Calculated properties

Q: What does rev-vdW-DF2 give for the band of the O-H stretch of weakly hydrogen-bonded OH bonded to Hf and Si (one mode per cell) at the reacting site after the step Hf-O-H* + ZrCl4 → Hf-O-ZrCl3* + HCl (earlier: HfCl4 binds at O-H and loses Cl as HCl, then H2O replaces the grafted group's Cl with OH, releasing HCl (three times)) on OH-terminated α-cristobalite SiO2(101) with 4.9 single Si-OH groups per nm² (A_cell = 1.6 nm²) (remark: such values missed their lab check in r2SCAN+rVV10; the product may have lower forms)?
A: The harmonic normal-mode frequency is 3420 cm-1.